We ran LDA on neutral interstitial H in MoSSe₃Ta [P3m1] (relative to the pure elements, supercell of 24 atoms) (remark: doubtful: it includes the strain energy of another functional's geometry) and found that its ΔEf is -0.98 eV.

When a neutral vacant H site in Cs₂FH [R3̄m] (relative to the pure elements, supercell of 28 atoms) is calculated with PBEsol, the ΔEf is 0.94 eV.

We ran r2SCAN on a neutral vacant Ni site (site 1 of 2) in CoNi₃Si₈ [Pmmm] (relative to the pure elements, supercell of 24 atoms) (remark: doubtful: it includes the strain energy of another functional's geometry) and found that its ΔEf is 2.80 eV.

When a neutral vacant Si site (site 2 of 5) in GeSi₅W₃ [Cm] (relative to the pure elements, supercell of 27 atoms) is calculated with PBE, the ΔEf is 2.45 eV.

When a neutral Pb vacancy (next to 4 S and 2 Te) in Pb5S4Te [I4/m] (30-atom cell, from the pure elements) is calculated with r2SCAN+rVV10 (remark: doubtful: it includes the strain energy of another functional's geometry), the ΔEf is 1.98 eV.

When a neutral vacant Se site (site 3 of 4) in PtSe₈Sn₃ [P2/m] (relative to the pure elements, supercell of 24 atoms) is calculated with PET-MAD-S 1.6 (machine-learned potential) (remark: doubtful: it includes the strain energy of another functional's geometry), the ΔEf is 1.57 eV.

When a neutral Au vacancy (site 3 of 3) in Th3Au4 [R-3] (28-atom cell, Au-rich) is calculated with PET-OMat-S (machine-learned potential), the ΔEf is 1.86 eV.

We ran PBEsol on a neutral vacant Si site (site 4 of 5) in ordered Ge₀.₃₇₅Si₀.₆₂₅ [Pm] (32-atom supercell, Ge-rich conditions) (remark: doubtful: it includes the strain energy of another functional's geometry) and found that its ΔEf is 3.37 eV.

We ran PBE on a neutral vacant Ge site (next to 4 Pd, 2 Pt and 2 Si) in GePdPtSi [Pm] (relative to the pure elements, supercell of 32 atoms) (remark: doubtful: it includes the strain energy of another functional's geometry) and found that its ΔEf is 0.42 eV.

We ran r2SCAN+rVV10 on a neutral Se vacancy (next to 3 Ge) in SnGeSeTe [Pm] (32-atom cell, from the pure elements) and found that its ΔEf is 2.33 eV.

We ran RPBE on a neutral vacant Sc site (site 2 of 3) in Ga₂InN₆Sc₃ [Cm] (relative to the pure elements, supercell of 24 atoms) (remark: doubtful: it includes the strain energy of another functional's geometry) and found that its ΔEf is 8.20 eV.

When a neutral O vacancy (next to 2 Cu) in Sn3CuO4 [P4mm] (32-atom cell, from the pure elements) is calculated with PBE+D3(BJ), the ΔEf is 2.23 eV.

When a neutral As vacancy (site 2 of 3) in GaAl3PAs3 [R3m] (32-atom cell, from the pure elements) is calculated with LDA (remark: doubtful: it includes the strain energy of another functional's geometry), the ΔEf is 4.21 eV.

When a neutral vacant O site (site 2 of 2) in AlMg₂NbO₆ [R3] (relative to the pure elements, supercell of 40 atoms) is calculated with LDA, the ΔEf is 7.19 eV.

We ran r2SCAN on a neutral vacant Au site in fluorite-type AuGa₂ (24-atom supercell, Ga-rich conditions) and found that its ΔEf is 0.91 eV.

We ran r2SCAN on a neutral Si-on-Ge antisite (site 2 of 2) in Ge₂N₄Si [P2₁/m] (relative to the pure elements, supercell of 28 atoms) and found that its ΔEf is -2.56 eV.

When a neutral Al-on-Ru antisite in Al₃Ru₂ [I4/mmm] (25-atom supercell, Al-rich conditions) is calculated with SevenNet-0 (machine-learned potential), the ΔEf is -1.38 eV.

When a neutral vacant C site (site 3 of 6) in C₂SiZr [P3m1] (relative to the pure elements, supercell of 36 atoms) is calculated with PBEsol (remark: doubtful: it includes the strain energy of another functional's geometry), the ΔEf is 1.70 eV.

When a neutral Mo-on-W antisite (site 2 of 2) in ordered W₀.₇₅Mo₀.₂₅S₂ [P6̄m2] (relative to the pure elements, supercell of 48 atoms) is calculated with r2SCAN+D3(BJ), the ΔEf is -0.22 eV.

We ran optB88-vdW on a neutral Al-on-P antisite (next to 3 Al and 1 Ga) in Al₂AsGa₃P₄ [Imm2] (relative to the pure elements, supercell of 30 atoms) (remark: doubtful: it includes the strain energy of another functional's geometry) and found that its ΔEf is 3.85 eV.

We ran PW91 on a neutral Si vacancy in Ta2Si [Fm-3m] (24-atom cell, Si-rich) (remark: doubtful: it includes the strain energy of another functional's geometry) and found that its ΔEf is 2.33 eV.

We ran PET-MAD-S 1.6 (machine-learned potential) on a neutral vacant N site (site 2 of 2) in NNbTa [Cm] (relative to the pure elements, supercell of 27 atoms) and found that its ΔEf is 3.89 eV.

We ran PET-OMat-S+D3(BJ) (machine-learned potential) on neutral interstitial H in tetragonal perovskite NaO₃Ta (relative to the pure elements, supercell of 30 atoms) and found that its ΔEf is 2.86 eV.

When a neutral Pt-on-Ge antisite in Ge₂Pt₆Si [P31m] (relative to the pure elements, supercell of 27 atoms) is calculated with SevenNet-l3i5 (machine-learned potential), the ΔEf is 0.94 eV.